substitutional Re at the Mo site in a freestanding 2H-MoS2 monolayer under a tensile biaxial strain of 2% / DFT-HSE06 (remark: depends on the cell's size; a hybrid suits the metal reservoir poorly; not checked against measurements) / formation energy when neutral (from hcp Re and bcc Mo) 1.76 eV
Al(C2H5)2Cl adsorbed on Al-terminated γ-TiAl(110) / rev-vdW-DF2 (remark: some starts fell apart, so it may be short-lived) / shortest bond from adsorbate Al to surface Al 2.65 Å / shortest bond from adsorbate Al to surface Ti 2.79 Å / shortest bond from adsorbate C to surface Al 2.14 Å / shortest bond from adsorbate Cl to surface Al 2.37 Å / longest Al-C bond length within the adsorbate 2.35 Å / C-C bond length within the adsorbate 1.53 Å
electron-impact dissociative attachment of IrOF gas forming IrO and F⁻ / PBE0-D3(BJ)//ωB97X-D3(BJ) (remark: not checked against measurements; a ground state's spin is unsure) / thermochemical threshold energy at 0 K 1.78 eV
TaBr adsorbed on Al-terminated Al3Ta(110) / RPBE//rev-vdW-DF2 (remark: the same calculation in rev-vdW-DF2 missed its lab check) / formation energy (against Ta(s), HBr(g) and H2(g)) -0.25 eV
N_O in low-density a-InGaZnO4 (5.53 g/cm³), first coordination shell of the O site before defect formation: Ga 1.86 Å, Zn 1.94 Å, In 2.32 Å, In 2.40 Å / DFT-HSE06 (remark: a learned potential made the glass; not checked against measurements, and a related check on crystals missed; a single hole may be bound too weakly; one site in one model) / effective correlation energy U -0.05 eV
SiHOH* → SiOH* + H* on the Si-terminated (10-11) surface of hexagonal MoSi2 / optB88-vdW//rev-vdW-DF2 (remark: not checked against measurements) / reaction energy (each species adsorbed separately) -0.26 eV
surface reaction CH2CO* + O* ⟶ CHCO* + OH* on the Co(0001) slab / harmonic transition-state theory on optB88-vdW//rev-vdW-DF2 (remark: the same calculation in rev-vdW-DF2 missed its lab check on barriers) / log10 of the forward rate constant in s⁻¹ (200 °C, per site at unit coverages) 2.8 / log10 of the forward rate constant in s⁻¹ (300 °C, per site at unit coverages) 4.6 / log10 of the forward rate constant in s⁻¹ (400 °C, per site at unit coverages) 5.9 / log10 of the backward rate constant in s⁻¹ (300 °C, per site at unit coverages) 2.9
H_O in a-InGaO (In:Ga = 1:1), total charge -1, r(Ga–H) = 1.54 Å, r(H···O) = 2.29 Å to the nearest O / DFT-r2SCAN (remark: a learned potential made the glass; this method's wavenumbers just missed their lab check) / highest harmonic wavenumber of H 1988 cm-1 / Bader charge of H -0.39 e
the reaction SiH3F* → SiH3* + F* on W(110) / optB88-vdW//rev-vdW-DF2 (remark: the same calculation in rev-vdW-DF2 missed its lab check; it probably has a faster way to split) / activation barrier from the adsorbed reactant 0.59 eV / energy of the transition state relative to the gas-phase reactant -1.90 eV
diamond (C), sulfur substitutional, uncharged / DFT-HSE06 (remark: from a small supercell, whose images affect the defect strongly; the force constants are rough) / on-site force constant of S (softest direction) 27.9 eV/Å² / on-site force constant of S (intermediate direction) 57.5 eV/Å² / on-site force constant of S (stiffest direction) 57.5 eV/Å²
parallel-oriented MoSe2 bilayer during a lateral shift of its top layer from AbA BcB to AbA CaC stacking, under +1% biaxial strain, stacking listed bottom to top, anions in uppercase / DFT (LDA) (remark: not checked against measurements; the LDA lacks long-range dispersion) / interlayer binding energy 13.33 meV/Å²
two-atom system of uncharged V and Hg in free space, lowest electronic state found, relative to the separated-atom limit / scalar-relativistic LDA (remark: not checked against measurements) / interaction energy (0.7 Å apart) 741.9 eV / interaction energy (0.8 Å apart) 434.9 eV / interaction energy (0.9 Å apart) 265.7 eV / interaction energy (1 Å apart) 167.4 eV / interaction energy (1.1 Å apart) 107.7 eV / interaction energy (1.2 Å apart) 70.66 eV
anatase cell of 8 TiO2 units in which gallium replaces 2 of the titanium atoms and chlorine replaces 2 of the oxygen atoms, lowest-energy configuration found, zero stress, space group P21 / r2SCAN+rVV10 (remark: not checked against measurements; the anatase cell is probably only metastable) / mean bond length of Ti 1.918 Å / effective coordination number of Ti 5.1 / mean bond length of Ga 1.864 Å / effective coordination number of Ga 3.3
two-atom system of uncharged Kr and Hf in free space, lowest electronic state found, relative to the separated-atom limit / scalar-relativistic CCSD(T) (remark: not checked against measurements) / interaction energy (0.6 Å apart) 1607.7 eV / interaction energy (0.7 Å apart) 898.6 eV / interaction energy (0.8 Å apart) 538.2 eV / interaction energy (0.9 Å apart) 336.7 eV / interaction energy (1 Å apart) 216.3 eV
Mo(110), with half a layer of O in threefold hollows (2×1), N atom (in C2H6N; bonded to 2 C, and to 2 Mo of the surface) of the adsorbed product of the step SiMe3(NMe2) → SiMe3* + NMe2*, coverage 0.89 per nm² / RPBE ΔSCF on r2SCAN+rVV10 geometries (remark: not checked against measurements; the product may have lower forms) / core-level N 1s binding-energy shift (relative to N bonded to 2 C and Si in gaseous SiMe3(NMe2), after adding the adsorbate-free surface's work function) -0.51 eV
Si(100)-(2×1), with one Cl on each dimer atom, I atom (bonded to Si of the surface) of reacted HfI4 (split into ClHfI3 (with Cl from the slab, with no bond to the surface) and I (on Si)), coverage 0.85 per nm² / r2SCAN+rVV10 (remark: other products may be lower) / bond length I-Si (to the surface) 2.45 Å / height above the adsorbate-free surface's top heavy atom 0.4 Å
atomic C adsorbed on Al-terminated Al3Ti(110) / rev-vdW-DF2 (remark: this method missed its lab check) / formation energy (against CH4(g) and H2(g)) 2.13 eV
SiMe3(OEt) adsorbed on Si0.5Ge0.5(100)-(2×1), with one H on each dimer atom, coverage 0.82 per nm², intact / r2SCAN+rVV10 (remark: one random arrangement of the alloy) / net Bader charge on the adsorbate -0.02 e / vacuum level shift on adsorption -0.15 eV
WSi2, [3-31] step on the (110) surface, C11b structure, unreconstructed, one layer high, from the vicinal (2 1 -3) surface with terraces 3.4 Å wide / DFT-PBEsol (remark: the same calculation in r2SCAN+rVV10 missed its lab check) / step formation energy per period 1364 meV / step formation energy per length 173.9 meV/Å
rutile SnO2, calcium at the tin position, BTE-RTA, T = 300 K, q = -2, n_def = 1e20 cm⁻³, carrier-phonon scattering not included / r2SCAN + T-matrix and Boltzmann transport (remark: this method missed its lab check on dopants that give free carriers; the defect's scattering is probably a little low) / phonon frequency (below which 50% of the heat is carried) 2.7 THz / phonon mean free path (below which 50% of the heat is carried) 86 nm
a-HfO2/a-InGa3Zn2O8 stack, O atom (bonded to 2 Ga at 1.86 to 1.98 Å and 1 In at 2.22 Å; 2.5 Å from the defect's centre; 2.4 Å into the amorphous InGa3Zn2O8 from the interface) at an O vacancy (charge +2; 2.5 Å into the amorphous InGa3Zn2O8 from the interface) in a stack / HSE06 ΔSCF (remark: atoms' shifts narrowly missed their lab check; one small model of the interface; includes a wider rearrangement of the stack) / core-level O 1s binding-energy shift (relative to the mean line inside the amorphous InGa3Zn2O8 without the defect) 0.08 eV
gas-phase reaction MgCp2 → MgCp + Cp / CCSD(T)//PBE0-D3(BJ) (remark: not checked against measurements) / bond dissociation enthalpy at 298 K 343.6 kJ/mol
Ce-doped monoclinic Hf0.5Zr0.5O2 (P21/c) with 6.25% of cation sites substituted, polar-phase (001) in-plane lattice, ε_∥ = 0%, this phase in its lowest-energy epitaxial orientation, single quasirandom Hf15Zr15Ce2O64 supercell / DFT-PBEsol (remark: not checked against measurements) / energy relative to the polar Pca21 film -36.1 meV per formula unit
gaseous bis(tert-butylamino)silane (SiH2(NHtBu)2), N atom (bonded to H, C and Si; one of 2 alike), isolated-molecule calculation / r2SCAN ΔSCF on r2SCAN+rVV10 geometries / core-level N 1s binding energy (from the vacuum level, calibrated to one measured line) 403.54 eV / core-level N 1s binding-energy shift (relative to N bonded to 3 H in gaseous NH3) -1.98 eV / initial-state part of the N 1s shift (relative to N bonded to 3 H in gaseous NH3) -0.29 eV / final-state (screening) part of the N 1s shift (relative to N bonded to 3 H in gaseous NH3) -1.69 eV